First-principles data

Zr3Si2 on Si(001), with segregated Se was studied in r2SCAN with HSE06 band edges (remark: this method failed its lab check), where its electron barrier equals 0.20 eV and its hole barrier equals 0.92 eV.
Within r2SCAN+rVV10 with HSE06 band edges, the cubic GeTe(100)/AgAlS$_{2}$(101) heterointerface is found to have a valence offset (film less substrate) of 1.78 eV and a conduction offset (film less substrate) of -1.13 eV.
Within r2SCAN meta-GGA, NiSi$_{0.5}$Ge$_{0.5}$(10$\bar{1}$)//Si$_{0.5}$Ge$_{0.5}$(111) interface, Mo on Ni site (1.88×10¹⁴ per cm²) (remark: an idealized interface; this method failed its lab check) is found to have an energy relative to the main interface site (in place of Ni, in the second atomic layer of NiSi0.5Ge0.5) of 0.00 eV and an energy relative to the main interface site (in place of Ni, in the interior of NiSi0.5Ge0.5) of 0.85 eV.
Ho$_{2}$O$_{2}$Se(01$\bar{1}$1) on a RbLuS$_{2}$(10$\bar{1}$1) substrate was studied in r2SCAN+rVV10, where its work of separation equals 0.89 J/m², its shortest distance across equals 2.20 Å and its interface dipole equals 1.17 eV.